A Cl atom (in Cl3Ti; bonded to Ti, and to 2 Mo of the surface) of the adsorbed product of the step TiCl4 → TiCl3* + Cl* on Mo(110) surface with a 1/2 ML (2×1) oxygen overlayer in threefold sites (surface coverage 0.89 nm⁻²) was studied in PBEsol ΔSCF on r2SCAN+rVV10 geometries (remark: not checked against measurements; the product may have lower forms), where its Cl 2p3/2 binding energy shift relative to Cl bonded to Ti in gas-phase TiCl₄ (work function of the adsorbate-free surface added) equals -2.10 eV.